DFT results

zinc-blende silicon carbide, pair made of a vacancy on the C sublattice and the H interstitial (V_C–H_i), 3C polytype, charge 0, spin 1/2, about C2v symmetry, nucleus: C with 4 Si at 1.88 to 1.89 Å, 4.7 Å from the atom with the most spin, mean of 2 alike by DFT-HSE06 => ¹³C hyperfine A-tensor eigenvalue closest to zero 6.69 MHz, intermediate-magnitude principal value of the ¹³C hyperfine tensor 6.73 MHz, largest-magnitude principal value of the ¹³C hyperfine tensor 10.4 MHz, part of the ¹³C hyperfine constant a_iso due to core-electron spin polarization -1.18 MHz
cubic diamond (carbon), lattice vacancy (V_C), charge -1, spin 3/2, about Td symmetry, nucleus: C with 3 C at 1.50 Å, with the most spin, mean of 4 alike by DFT-HSE06 => ¹³C hyperfine A-tensor eigenvalue closest to zero 73.6 MHz, intermediate-magnitude principal value of the ¹³C hyperfine tensor 73.6 MHz, largest-magnitude principal value of the ¹³C hyperfine tensor 136 MHz, part of the ¹³C hyperfine constant a_iso due to core-electron spin polarization -23.3 MHz
α-quartz silica in P3221, pair made of substitutional C on the O site and substitutional C on the Si site (C_O–C_Si), charge +1, spin 1/2, about C1 symmetry, nucleus: C with 1 O at 1.33 Å, 1 C at 1.45 Å and 1 Si at 1.93 Å, part of the defect and with the most spin by DFT-HSE06 => ¹³C hyperfine A-tensor eigenvalue closest to zero 22.6 MHz, intermediate-magnitude principal value of the ¹³C hyperfine tensor 24.1 MHz, largest-magnitude principal value of the ¹³C hyperfine tensor 201 MHz, part of the ¹³C hyperfine constant a_iso due to core-electron spin polarization -68.1 MHz